- MnBiO4 (space group I41/amd), (110) surface, 10.2 Å film: DFT-LDA (remark: doubtful: it includes the strain energy of another functional's geometry) surface energy γ 0.6 J m⁻²
- SrCuAs (space group P-6m2), (11-20) surface, 4.2 Å film: DFT-LDA (remark: doubtful: it includes the strain energy of another functional's geometry) surface energy γ 1.0 J m⁻²
- CuAl2AsSe2 (space group I-4m2), (100) surface, 3.9 Å film: vdW-DF2 (remark: doubtful: it includes the strain energy of another functional's geometry) surface energy γ 0.4 J m⁻²
- Pd3PtGe2 (space group C2/c), (001) surface, 7.6 Å film: r2SCAN meta-GGA surface energy γ 1.3 J m⁻²
- Au3Cu2 (space group I4/mmm), (110) surface, 8.0 Å film: r2SCAN+D3(BJ)+SOC (remark: doubtful: it includes the strain energy of another functional's geometry) surface energy γ 1.7 J m⁻² [experiment: Cu0.4Au0.6 (alloy): mean surface energy 0.91 J/m² (1123 K)]
- Pb3SnO6 (space group R-3), (11-20) surface, 5.9 Å film: MACE-MPA-0 (machine-learned potential) surface energy γ 0.4 J m⁻²
- Zr3GeO (space group Cmcm), (100) surface, 7.0 Å film: r2SCAN+D3(BJ) surface energy γ 2.2 J m⁻²
- ZrCr6Ge6 (space group P6/mmm), (10-11) surface, 7.6 Å film: DFT (PBEsol) (remark: doubtful) surface energy γ 1.9 J m⁻²
- K2MnHgCl6 (space group P-1), (110) surface, 7.2 Å film: HISS (remark: not the ground state; doubtful: it includes the strain energy of another functional's geometry) surface energy γ 0.1 J m⁻²
- CaIrSn3 (space group I4mm), (100) surface, 9.5 Å film: r2SCAN meta-GGA surface energy γ 0.7 J m⁻²
- SrAg2GaS4 (space group I-42m), (100) surface, 10.1 Å film: r2SCAN meta-GGA (remark: doubtful: the cells may differ in a second way, such as a distortion that only some of them made, so their differences needn't come from the stated change) surface energy γ 0.5 J m⁻²
- uranium tetraaluminide (UAl4) (space group Imma), (100) surface, 4.3 Å film: DFT (PBEsol) (remark: not the ground state) surface energy γ 1.5 J m⁻²
- RhCo4 (space group I4/mmm), (110) surface, 5.4 Å film: HSE06 hybrid DFT (remark: doubtful: it includes the strain energy of another functional's geometry) surface energy γ 1.8 J m⁻²
- Rh2Au3Zn4 (space group P-3m1), (10-10) surface, 7.4 Å film: vdW-DF3-opt1 (remark: doubtful: it includes the strain energy of another functional's geometry) surface energy γ 1.7 J m⁻²
- AgCu9 (space group Cmmm), (100) surface, 5.5 Å film: DFT (PBEsol) surface energy γ 1.7 J m⁻²
- YNi2Zn (space group Pmma), (001) surface, 6.5 Å film: DFT (PBEsol) surface energy γ 1.1 J m⁻²